First-principles data

Rh<sub>4</sub>Cu<sub>2</sub>Ag<sub>3</sub> [#71]; LDA; optical reflectance for 589 nm light: 68.01 %; refractive index n (λ = 589 nm): 2.652; extinction coefficient at 589 nm: 4.452; refractive index n (λ = 193 nm): 1.002; extinction coefficient at 193 nm: 1.547
double perovskite Sr2AlTaO6 [Fm-3m], Cd substituting for Ta, 1 in 4; r2SCAN+D3(BJ); substitution energy: 13.41 eV
CuPt-ordered In2PAs [R3m]; r²SCAN; mean atomic volume: 27.1 Å3/atom
Ba<sub>3</sub>HfZrO<sub>7</sub> [#63]; r²SCAN; mean atomic volume: 15.9 Å3/atom
La<sub>2</sub>YSbP [#26]; r²SCAN; calculated band gap: 0.00 eV
LaSO [Cmce], Cl substituting for S, 8.33% Cl; PBEsol; a-axis lattice constant: 13.19 Å; lattice parameter b: 5.885 Å; unit cell dimension c: 5.875 Å; average distance from the dopant site to its nearest neighbor: 2.858 Å; per-atom volume change ΔV/V<sub>0</sub>: 0.753 %
BaIr<sub>4</sub>Ge<sub>6</sub> [#121]; SevenNet-0 (machine-learned potential) (remark: doubtful: the cell is unstable against strain in DFT); elastic constant C<sub>44</sub>: 33.11 GPa; polycrystalline Poisson's ratio ν (Hill average): 0.413; aggregate compressional wave velocity V<sub>P</sub>: 3.829 km/s; transverse wave speed c<sub>T</sub> in a polycrystalline solid: 1.472 km/s; Debye temperature Θ<sub>D</sub> from the average sound velocity: 185.6 K
RbGaPH [#156]; HSE06; calculated largest eigenvalue gap in the neighborhood of the Fermi level: 2.569 eV; calculated E<sub>LUMO</sub> − E<sub>HOMO</sub>: 2.569 eV
InGa<sub>3</sub>Te<sub>3</sub>Se [#156]; r2SCAN+D3(BJ); a-axis lattice constant: 4.059 Å; unit cell dimension c: 17.08 Å
(100)-oriented V<sub>5</sub>Mo<sub>2</sub> surface [#12], film 9.0 angstroms in thickness; HSE06; DOS near E<sub>F</sub> (about ±0.2 eV): 0.630 states/eV per atom
SrPt2ZnGe [I-4m2], (100) surface, 4.3 Å film; PBEsol; specific surface energy: 1.08 J/m²
V2Au3 [P4/nmm]; r²SCAN (remark: doubtful: the cells may be in different spin or electronic states, so their differences needn't come from the stated change); DOS near E<sub>F</sub> (about ±0.2 eV): 0.733 states/eV per atom; near-E<sub>F</sub> spin polarization: 45.32 %
Fe7Ir [I4/mmm], neutral Fe vacancy (site 2 of 3), 32-atom cell; r²SCAN; mean radial displacement of the defect's first coordination shell (positive outward): -0.094 Å; largest displacement magnitude among host-lattice atoms: 0.100 Å
SiO2 [I-42d], Ga substituting for Si, 1 in 16; MS-B86bl; net magnetic moment of the simulation cell (spin only): 1 Bohr magnetons; maximum local spin moment: 0.130 Bohr magnetons
MgCd<sub>7</sub>Se<sub>4</sub>Te<sub>4</sub> [#156], Se<sub>Te</sub><sup>0</sup> (site 1 of 4), 48-atom simulation cell; HSE06; calculated largest eigenvalue gap in the neighborhood of the Fermi level: 1.139 eV; calculated E<sub>LUMO</sub> − E<sub>HOMO</sub>: 1.139 eV
(001)-oriented Ta<sub>4</sub>NbGe<sub>3</sub> surface [#140], film 11.4 angstroms in thickness; HSE06 (remark: doubtful: it includes the strain energy of another functional's geometry); specific surface energy: 1.98 J/m²
Cr<sub>3</sub>Pd<sub>2</sub>, (110)-cut slab, ~8 Å thick; r²SCAN; vacuum work function: 4.84 eV
Ga2Al4N3P3 [P3m1], Sn substituting for Ga (4-fold site), 1 in 8; vdW-DF3-opt1 (remark: doubtful); substitution energy: 1.70 eV
BiSb<sub>3</sub>Te<sub>6</sub> [#11]; MACE-MPA-0 (machine-learned potential) (remark: doubtful: it relaxed to a cell whose proportions differ from the given one's by over 8%); mean atomic volume: 36.6 Å3/atom
Nb2Ir2In [P4/mbm], Sn substituting for In, 1 in 6; r²SCAN; a-axis lattice constant: 7.713 Å; unit cell dimension c: 2.938 Å; average nearest-neighbor distance at the 14-coordinate dopant site: 3.141 Å; per-atom volume change ΔV/V<sub>0</sub>: 0.105 %
Sc<sub>6</sub>RuP<sub>2</sub> [#189]; PBEsol; mean atomic volume: 18.6 Å3/atom
Ti<sub>5</sub>Ru<sub>6</sub>Zn [#71], Va<sub>Ru</sub><sup>0</sup> (next to 6 Ru, 6 Ti and 2 Zn), 24-atom simulation cell; r²SCAN; mean radial displacement of the defect's first coordination shell (positive outward): -0.025 Å; largest displacement magnitude among host-lattice atoms: 0.089 Å
ordered Mg<sub>0.5</sub>Zn<sub>0.5</sub>S [#122]; PET-OMAD-S (machine-learned potential); mean atomic volume: 20.8 Å3/atom
(110)-oriented K<sub>3</sub>BiO<sub>4</sub> surface [#2], film 7.6 angstroms in thickness; PBEsol; specific surface energy: 0.41 J/m²
(0001)-oriented rhombohedral neodymium oxyfluoride surface, film 19.5 angstroms in thickness; PBEsol (remark: doubtful: the run may have ended in a false, metastable or unconverged electronic or spin state); specific surface energy: 0.94 J/m²
Ag<sub>4</sub>CdGe<sub>2</sub>S<sub>7</sub> [#9]; DD-RSH-CAM; calculated largest eigenvalue gap in the neighborhood of the Fermi level: 2.339 eV; calculated E<sub>LUMO</sub> − E<sub>HOMO</sub>: 2.339 eV
Cd3Hg3S4Se2 [P3m1], neutral Cd vacancy (next to 3 S and 1 Se), 36-atom cell, from the pure elements; PET-OMat-S (machine-learned potential); formation energy: 3.45 eV
full-Heusler Co<sub>2</sub>MnGa, Re<sub>Mn</sub>, with 12.5% rhenium; r²SCAN; a-axis lattice constant: 5.703 Å; average nearest-neighbor distance at the 8-coordinate dopant site: 2.444 Å; per-atom volume change ΔV/V<sub>0</sub>: 1.397 %
V<sub>13</sub>Pd<sub>3</sub> [#38], Va<sub>V</sub><sup>0</sup> (site 2 of 7), 32-atom simulation cell; vdW-DF3-opt1; DOS near E<sub>F</sub> (about ±0.4 eV): 1.092 states/eV per atom
HfTiSe4, sheet; GW (G₀W₀@r2SCAN); calculated band gap: 1.00 eV
CsTl<sub>2</sub>NbTe<sub>4</sub> [#121]; LDA; calculated band gap: 1.63 eV
Al<sub>8</sub>C<sub>3</sub>N<sub>4</sub> [#166]; r2SCAN+D4; DOS near E<sub>F</sub> (about ±0.4 eV): 0.084 states/eV per atom